First-principles data

TiPdSi2 (Pmc21), (010) surface, 9.5 Å film | MS2 (remark: doubtful: it includes the strain energy of another functional's geometry) | specific surface energy: 1.5 J/m²
Mg3Au (P-3c1), (0001) surface, 4.3 Å thick | GGA-PBE | work function: 3.2 eV